SiC [F-43m, No. 216], Ni on Si's site at the Si core of the Lomer edge dislocation, Burgers vector 1/2⟨110⟩, line along ⟨110⟩, glide plane (001), core structure: 5/7 ring, one defect per 12.3 Å of line by DFT-r2SCAN (remark: not checked against measurements; the crystal between the cell's cores is strongly sheared) -> (+1/0) transition level above the bulk valence band maximum for the defect at the dislocation core 0.75 eV, (0/-1) transition level above the bulk valence band maximum for the defect at the dislocation core 1.11 eV, charge transition level ε(+2/+1) in the bulk, relative to the VBM 0.03 eV, charge transition level ε(+1/0) in the bulk, relative to the VBM 0.41 eV, charge transition level ε(0/-1) in the bulk, relative to the VBM 0.86 eV